{"compound": "Ru-Ni-Ag-Al compound Ru2NiAgAl6", "space_group": "Amm2", "system": "neutral vacant Ru site (next to 9 Al, 1 Ni and 4 Ru), 30-atom cell", "method": "PBEsol", "density of states within about 0.4 eV of the Fermi energy [states/eV per atom]": 0.279}
{"compound": "CoSn2", "space_group": "I4/mcm", "system": "Pt substituting for Co, 1 in 8", "method": "TM", "density of states within about 0.4 eV of the Fermi energy [states/eV per atom]": 0.500}
{"compound": "W-Ir-Zn compound W2Ir3Zn", "space_group": "P4/mmm", "system": "substitutional Li impurity at the Zn site, 1 in 4", "method": "r2SCAN+SOC", "density of states within about 0.4 eV of the Fermi energy [states/eV per atom]": 0.518}
{"compound": "CNNb2", "space_group": "P3m1", "system": "neutral vacant C site (site 2 of 2), 32-atom cell", "method": "PBEsol", "density of states within about 0.4 eV of the Fermi energy [states/eV per atom]": 0.396}
{"compound": "Rh-Pt compound RhPt2", "space_group": "I4/mmm", "system": "substitutional Ni impurity at the Rh site, 1 in 9", "method": "r2SCAN", "density of states within about 0.4 eV of the Fermi energy [states/eV per atom]": 1.280, "spin polarisation near the Fermi level [%]": -3.54, "largest atomic spin magnetic moment [μB]": 1.132}
{"compound": "La-Ag-Zn compound LaAg3Zn2", "space_group": "P6/mmm", "system": "neutral Ag antisite on the Zn site, 36-atom cell", "method": "r2SCAN", "density of states within about 0.4 eV of the Fermi energy [states/eV per atom]": 0.543}
{"compound": "CaTi2O4 (calcium titanium oxide)", "space_group": "Cmcm", "method": "r2SCAN+rVV10", "density of states within about 0.4 eV of the Fermi energy [states/eV per atom]": 0.413}
{"compound": "ScZr2InN (scandium zirconium indium nitride)", "space_group": "P4/mmm", "system": "neutral O interstitial, 30-atom cell", "method": "PBEsol", "density of states within about 0.4 eV of the Fermi energy [states/eV per atom]": 0.591}
{"compound": "Pt-Au-Cu compound Pt2AuCu", "space_group": "P6_3/mmc", "system": "substitutional Zn impurity at the Cu site, 12.5% Zn", "method": "SG4", "density of states within about 0.4 eV of the Fermi energy [states/eV per atom]": 0.589}
{"compound": "Mg-Gd compound Mg3Gd", "space_group": "Fm-3m", "system": "neutral Mg antisite on the Gd site, 32-atom cell", "method": "HSE06", "remark": "not the ground state", "density of states within about 0.4 eV of the Fermi energy [states/eV per atom]": 0.370, "spin polarisation near the Fermi level [%]": -2.25, "total magnetization of the cell [μB]": 52.26, "largest atomic spin magnetic moment [μB]": 7.021}
{"compound": "C15 Cr2Ta", "system": "substitutional Pt impurity at the Ta site, 1 in 8", "method": "PBEsol", "density of states within about 0.4 eV of the Fermi energy [states/eV per atom]": 1.009}
{"compound": "U-Sn compound USn3", "space_group": "P4/mmm", "system": "neutral vacant U site, 32-atom cell", "method": "PBEsol", "density of states within about 0.4 eV of the Fermi energy [states/eV per atom]": 1.547, "spin polarisation near the Fermi level [%]": 10.38, "largest atomic spin magnetic moment [μB]": 1.979}
{"compound": "ordered Ba2.5Sr2.5Mg", "space_group": "C2/m", "system": "substitutional Sc impurity at the Sr site (13-fold site), 1 in 15", "method": "HSE06", "density of states within about 0.4 eV of the Fermi energy [states/eV per atom]": 1.169}
{"compound": "Ti-Au-In compound TiAuIn2", "space_group": "P4/mmm", "system": "neutral vacant Au site, 32-atom cell", "method": "r2SCAN", "density of states within about 0.4 eV of the Fermi energy [states/eV per atom]": 0.575}
{"compound": "Ta-W compound Ta3W", "space_group": "P4/mmm", "method": "MS1", "density of states within about 0.4 eV of the Fermi energy [states/eV per atom]": 1.069}
{"compound": "ThCr2Si2-type Co2LaSi2", "method": "rMS-RPBEl", "density of states within about 0.4 eV of the Fermi energy [states/eV per atom]": 0.669}